Simulation summary

When a (100)-oriented Pd5Au surface [Cmmm, orthorhombic] (7.8 Å film) is calculated with SG4, the density of states within about 0.2 eV of the Fermi energy is 1.907 states/eV per atom.
We ran MS-PBEl on RuPt [R-3m] and found that its density of states within about 0.2 eV of the Fermi energy is 1.358 states/eV per atom and its average electron speed at the Fermi level is 4.369 10⁵ m/s.
We ran HSE06 on a (11-20)-oriented BaLaAl2Ge2 surface [P-3m1, trigonal] (6.4 Å film) and found that its density of states within about 0.2 eV of the Fermi energy is 0.422 states/eV per atom.
When AgAuPdSn [P3m1, trigonal] is calculated with r2SCAN+D3(BJ)+SOC, the density of states within about 0.2 eV of the Fermi energy is 0.313 states/eV per atom and the average electron speed at the Fermi level is 7.423 10⁵ m/s.
We ran N12 on a (100)-oriented Y2RhAl4Ge2 surface [I4/mmm, tetragonal] (4.2 Å film) and found that its density of states within about 0.2 eV of the Fermi energy is 0.450 states/eV per atom.
When a (100)-oriented PbTe3 surface [P4/nmm, tetragonal] (13.4 Å film) is calculated with rev-vdW-DF2, the density of states within about 0.2 eV of the Fermi energy is 0.163 states/eV per atom.
We ran mBEEF on a (001)-oriented VPtB surface [Cmcm, orthorhombic] (7.3 Å film) and found that its density of states within about 0.2 eV of the Fermi energy is 0.713 states/eV per atom.
We ran r2SCAN+rVV10 on the (100) surface of LaNi9In2 [P4/mbm] (8.2 Å film) and found that its density of states within about 0.2 eV of the Fermi energy is 0.855 states/eV per atom, its spin polarisation near the Fermi level is -50.72 % and its highest spin magnetic moment among all atomic sites is 0.630 μ_B.
We ran PBEsol on a (110)-oriented Pt3Pd2 surface [I4/mmm, tetragonal] (3.9 Å film) and found that its density of states within about 0.2 eV of the Fermi energy is 1.812 states/eV per atom.
When a (110)-oriented Pt5Cu surface [P4/mmm, tetragonal] (5.8 Å film) is calculated with HSE06 (remark: doubtful), the density of states within about 0.2 eV of the Fermi energy is 0.733 states/eV per atom.
We ran mTASK on MoNi2Si3 [R3m, rhombohedral] and found that its density of states within about 0.2 eV of the Fermi energy is 0.420 states/eV per atom.
When a (101) film of Pd4Si (about 9 Å thick, with Ag for the outermost Pd) is calculated with r²SCAN, the density of states within about 0.2 eV of the Fermi energy is 0.347 states/eV per atom.